{"compound": "MgCd2SeTe2", "space_group": "Cm", "method": "r2SCAN", "lowest ω_opt(Γ) (< 0 if imaginary) [cm⁻¹]": 39.74, "direction-averaged lattice contribution to the thermal conductivity at 300 K [W/mK]": 4.689, "directionally averaged lattice thermal conductivity at 300 K without isotope scattering [W/mK]": 4.780}
{"compound": "Pd₂LaSrP₂", "space_group": "P3̄m1", "method": "HSE06", "lowest ω_opt(Γ) (< 0 if imaginary) [cm⁻¹]": 84.37}